Formula, System, Method, Remark, Minimum recoil energy for ejection [eV], Eth(recoil)/E_removal(frozen atoms)
Si(100)-2×1 fully covered by H-Si-Si-H dimers, "recoil ejection of SiH from the surface, kick 25° from the outward normal at a random open azimuth to the group SiH as a whole, which has 3 Si-Si bonds to the surface and whose Si lies 1.39 Å below the highest atom, 1.18 nm² cell at 0 K", r2SCAN molecular dynamics, this method missed its lab check on differences between elements' cohesive energies, 9.19, 1.30